First-principles data

[ωB97M-V//PBE0-D3(BJ)] gas-phase reaction Mo(PF3)6 → Mo(PF3)5 + PF3 (remark: this method missed its lab check): BDE at 298 K = 180.4 kJ mol⁻¹, ΔG_rxn at 298 K and 1 bar = 119 kJ mol⁻¹, ΔG_rxn at 500 K and 1 bar = 75 kJ mol⁻¹, ΔG_rxn at 700 K and 1 bar = 32 kJ mol⁻¹
[transition-state theory on PBEsol] single Mo adatom at a triangular-microfacet step edge (B step) on the (111) face of Pt (remark: the same calculation in r2SCAN+rVV10 missed its lab check on barriers; the adatom is metastable, as it's lower once it enters or rearranges the surface; the prefactor is assumed, and may be tenfold off): rate constant k(25 °C) per path for descent of the step by the exchange mechanism = 4.7e+08 s⁻¹, rate constant k(100 °C) per path for descent of the step by the exchange mechanism = 3e+09 s⁻¹, rate constant k(250 °C) per path for descent of the step by the exchange mechanism = 2.6e+10 s⁻¹, rate constant k(400 °C) per path for descent of the step by the exchange mechanism = 8.3e+10 s⁻¹
[HISS + transition-state theory with r2SCAN prefactors] V_O-2H complex in a-InGaZnO with In:Ga:Zn = 3:2:1, mean of the values at the individual sites (remark: a learned potential made the glass; not checked against measurements; in r2SCAN it would probably ionise first at some sites): common logarithm of the lowest-barrier rate per second for one of two metal-bound H moving to form a hydroxyl, the other H staying on metal, q = 0, 100 °C = -6.2, common logarithm of the lowest-barrier rate per second for one of two metal-bound H moving to form a hydroxyl, the other H staying on metal, q = 0, 250 °C = -0.7, common logarithm of the lowest-barrier rate per second for one of two metal-bound H moving to form a hydroxyl, the other H staying on metal, q = 0, 400 °C = 2.4
[rev-vdW-DF2 on r2SCAN+rVV10 geometries] one V atom on free-standing monolayer 1H-MoS2 with one S vacancy in the upper face (remark: the same calculation in r2SCAN+rVV10 missed its lab check): depth of the deepest binding site below the free-atom energy (positive if bound) = 4.34 eV, transition-state energy for penetration relative to the free atom = -1.25 eV, energy of the lowest-energy site referenced to the adatom on the pristine sheet = -1.69 eV, energy of the penetration transition state referenced to the adatom on the pristine sheet = 1.41 eV
[ωB97X-D3(BJ)] gaseous CrH2⁻, sextet, anion of: chromium dihydride: harmonic frequency 1 of 4 (lowest to highest) = 383 1/cm, harmonic frequency 2 of 4 (lowest to highest) = 383 1/cm, harmonic frequency 3 of 4 (lowest to highest) = 1150 1/cm, harmonic frequency 4 of 4 (lowest to highest) = 1254 1/cm
[CCSD(T)//ωB97X-D3(BJ)] gaseous SiH2(NMe2), name: (dimethylamido)dihydridosilicon (remark: not checked against measurements): vertical IE = 6.94 eV, adiabatic ionisation energy = 6.23 eV, EA_v = 0.38 eV, adiabatic EA = 1.13 eV, anion VDE = 1.92 eV
[RPBE//PBE0-D3(BJ)] gas-phase reaction CH3NH2 → CH2NH + H2 (remark: not checked against measurements): heat of reaction, ΔH, at 298 K = 95.3 kJ mol⁻¹
[PBE0-D3(BJ)//ωB97X-D3(BJ)] the gas-phase dissociation GaCl(NMe2) → Ga(NMe2) + Cl (remark: not checked against measurements): bond dissociation energy (BDE) at 0 K = 2.54 eV
[r2SCAN molecular dynamics] adsorbate-free monoclinic HfO₂(1̄11), recoil ejection of O from the surface, PKA: O with 3 O–Hf bonds to the surface, depth from topmost atom: 0.46 Å, E_PKA = 10.77 eV, direction: outward normal, cell: 1.31 nm², temperature: 0 K, one trajectory: force pulling the O atom back toward the surface at 56.74 fs = 0.47 eV/Å, force pulling the O atom back toward the surface at 71.35 fs = 0.24 eV/Å
[rev-vdW-DF2] CH₃NH₂(ads) on Mo₃Si(110) with Si termination: ΔE_ZPE upon adsorption = 0.09 eV, Bader net charge Q_ads = 0.07 e, adsorption-induced work function change at a coverage of one adsorbate per 1.35 nm² = -0.63 eV, largest harmonic frequency of the adsorbed species = 3405 1/cm
[B2GP-PLYP-D3(BJ)//ωB97X-D3(BJ)] gas-phase dissociative ionization e⁻ + GaMe(tBu) → GaMe⁺ + tBu + 2 e⁻ (remark: not checked against measurements): thermochemical threshold at 0 K = 8.76 eV
[harmonic transition-state theory on optB88-vdW//rev-vdW-DF2] CCCCC* dissociation to CCC* + C2* on Si-terminated TiSi₂ (C54) (111) (remark: the same calculation in rev-vdW-DF2 missed its lab check on barriers; the surface itself rearranges; a much lower path may exist): log10 of the forward rate coefficient in s⁻¹ at 200 °C = 0.2, log10 of the forward rate coefficient in s⁻¹ at 300 °C = 2.6, log10 of the forward rate coefficient in s⁻¹ at 400 °C = 4.4, base-10 logarithm of the per-site reverse rate constant in s⁻¹ at 300 °C and unit coverages = 5.7
[LC-ωPBE-D3(BJ)/SMD//B3LYP-D4] the aqueous cleavage of the Si-C bond of Si(CH2SiH3)2(OH)-CH2SiH3 (a cluster model of SiC or SiCO) by HF2⁻, 3 further explicit waters, etchant at 1 mol/L, associative path (remark: this method missed its lab check): Gibbs free energy barrier at 25 °C (largest rise from the reactants or any preceding minimum) = 172.2 kJ mol⁻¹, log10 of the Eyring rate constant per bond (s⁻¹) at 25 °C and 1 M etchant = -17.4
[r2SCAN-D4//ωB97X-D3(BJ)] H-loss channel forming RuHCl₂⁻ in DEA to gaseous RuH₂Cl₂ (remark: not checked against measurements): thermochemical threshold at 0 K = 0.21 eV
[optB88-vdW//rev-vdW-DF2] MoO₂(CH₃)Br* fragmentation step giving MoO₂Br* + CH₃* on an Mo(321) slab (remark: the same calculation in rev-vdW-DF2 missed its lab check; further bonds break past the saddle): forward activation barrier from the adsorbed reactant = 0.36 eV
[ωB97X-D3(BJ)] gaseous AsF2Br⁻, doublet, anion of: bromodifluoroarsine: highest fluorine atomic spin population (Hirshfeld) = 0.07, Hirshfeld spin population ρ_spin(Br) = 0.04